r2SCAN+rVV10 run on Cs2TlSbI6 [R-3, #148] finished: effective mass of electrons = 0.37 m_0
r2SCAN run on Al4As2O9 [P-3c1, #165] finished: effective mass of electrons = 2.73 m_0
r2SCAN run on AgHg2AsBr2 [Pna21, #33] finished: effective mass of electrons = 0.19 m_0
HSE06 with spin-orbit coupling where it matters run on YAuO2 [P63/mmc], carriers: electrons finished: effective mass of electrons = 0.43 m_0
r2SCAN+rVV10 run on CsCN (caesium cyanide) [R3m, #160] finished: effective mass of electrons = 0.75 m_0
r2SCAN+rVV10 run on paraelectric lithium metatantalate finished: effective mass of electrons = 0.68 m_0
r2SCAN+rVV10 run on TiSb2O6 [P3, #143] finished: effective mass of electrons = 1.47 m_0
r2SCAN run on Pb2YTaO6 [Fm-3m] finished: effective mass of electrons = 0.31 m_0